With PBEsol, we obtain for Cu3AsS2Se2 (Fmm2, #42) a density of states within about 0.4 eV of the Fermi level of 0.364 states/eV per atom.
Calculations on intermetallic W6Ni7 (R-3m, #166) with SevenNet-0 (machine-learned potential) yield a formation energy of -0.2 eV/atom.
Calculations on the (100) surface of BaSrZnP2 (Cmc21) (4.2 Å film) with HSE06 yield an electron affinity of 1.3 eV.
Calculations on neutral V(Al) in intermetallic Sc2Ga8Al (P4/mmm, #123) (44 atoms/cell) with r2SCAN yield a mean outward shift of the defect site's first shell of neighbours of -0.171 Å and a largest shift of a host atom of 0.190 Å.